Formula; Case; Method; Remark; Result
hcp Ru(0001) / fluorite PtAl2(110) junction; layers bottom-up, 15:4 surface cells, max. strain 1.5%, close-packed directions parallel; r2SCAN meta-GGA; "an idealized interface; a lower structure may exist"; "net Bader charge per area of the lower Ru -7.2 e/nm²; net Bader charge per area of the upper PtAl2 7.2 e/nm²"
hcp Ru(0001) / 4 atomic planes of W2N (fcc metal with ordered N in half of its octahedral holes)(001) / hcp Ru(0001) junction; layers given from bottom to top, coincidence supercell of 15:5:15 surface cells, strain ≤ 2.4%, close-packed directions rotated by 4° then 4° from one crystal to the next; r2SCAN meta-GGA; "an idealized interface; a layer is distorted or partly rebuilt; a lower structure may exist"; "net Bader charge per area of the lower Ru -2.6 e/nm²; net Bader charge per area of the W2N 4.8 e/nm²; net Bader charge per area of the upper Ru -2.2 e/nm²"
hcp Ru(0001) / about 10 Å of melt-quenched Ta3SiN2 / hcp Ru(0001) junction; minimum-energy sample out of 3 small ones, bottom layer first, close-packed directions ∥; r2SCAN meta-GGA; a learned potential made the glass; "net Bader charge per area of the lower Ru -3.7 e/nm²; net Bader charge per area of the Ta3SiN2 7.8 e/nm²; net Bader charge per area of the upper Ru -4.1 e/nm²"
hcp Ru(0001) / P-3m1 Pt2Al3(11-20) junction; layers bottom-up, 12:2 surface cells, max. strain 2.1%, close-packed directions parallel; r2SCAN meta-GGA; an idealized interface; "net Bader charge per area of the lower Ru -4.0 e/nm²; net Bader charge per area of the upper Pt2Al3 4.0 e/nm²"